| Crystal | Space group | Functional | Average electron effective mass [m₀] |
|---|---|---|---|
| In2S3 | C2/m | DFT-r2SCAN | 0.65 |
| Co2Te3O7(SeO3) | Pnma | r²SCAN+U | 1.50 |
| C12H10Cl2HgN4 | P-1, #2 | r²SCAN+rVV10 | 5.40 |
| Li5HF4 | R-3m, #166 | DFT-r2SCAN | 0.75 |
| pyrochlore Pt2Tl2O7 | - | DFT-r2SCAN | 0.50 |
| cesium silver carbide (CsAgC2) | P4_2/mmc, #131 | DFT-r2SCAN | 0.47 |
| In3AsSe2S | Pmn2_1, #31 | r²SCAN+rVV10 | 0.13 |
| zinc molybdenum oxide (ZnMo2O4) | P-1, #2 | r²SCAN+U | 6.10 |
| AuLa4O4I3 | Amm2, #38 | r²SCAN+rVV10 | 0.87 |
| barium titanium vanadium oxide (BaTiV2O8) | C2/m, #12 | DFT-r2SCAN | 1.30 |
| ZrS2 | P21/m | DFT-r2SCAN | 0.51 |
| BaSrMnS3 | Pnma | r²SCAN+rVV10 | 0.65 |
| Cs3AgMg2Cl8 | P-3m1 | r²SCAN+rVV10 | 0.50 |
| barium strontium manganese chloride (BaSr2MnCl8) | P2/m, #10 | r²SCAN+U+rVV10 | 0.55 |
| magnesium bismuth antimonide (Mg3BiSb) | P-1, #2 | r²SCAN+rVV10 | 0.37 |
| Cs-Rb-Au compound CsRbAu2 | Amm2, #38 | DFT-r2SCAN | 0.27 |
| potassium fluotantalate | Pnma, #62 | DFT-r2SCAN | 20.00 |
| barium magnesium vanadium fluoride (BaMgVF6) | P-31c, #163 | r²SCAN+U | 0.56 |
| potassium lithium silver iodide (KLi2AgI4) | I-42m, #121 | r²SCAN+rVV10 | 0.33 |
| sodium technetium bromide (NaTcBr5) | C2/c, #15 | r²SCAN+rVV10 | 1.50 |
| Tl2PuGeSe4 | P2/m | r²SCAN+rVV10 | 7.30 |
| Sn3NaSbTe5 | R3m, #160 | r²SCAN+rVV10 | 0.26 |
| Tb4N2Se3 | C2/m, #12 | DFT-r2SCAN | 0.88 |
| Hg2O2HBr | Cmmm, #65 | DFT-r2SCAN | 0.32 |
| barium copper sulfide (BaCu2S2) | I4_1/amd, #141 | DFT-r2SCAN | 0.38 |
| lithium gold oxide (LiAuO2) | I4_122, #98 | DFT-r2SCAN | 1.10 |
| ZnAs | Pbca | DFT-r2SCAN | 0.20 |
| K3ErSc2Te6 | C2/m | r²SCAN+rVV10 | 0.65 |
| SiPN3 | Cc, #9 | DFT-r2SCAN | 0.61 |
| rubidium mercury gold selenide (RbHgAuSe2) | P2/c, #13 | r²SCAN+rVV10 | 0.37 |
| C2H7ClN4S | P2_1/c, #14 | r²SCAN+rVV10 | 5.80 |
| Li2BaAs2 | I4/mmm | DFT-r2SCAN | 0.43 |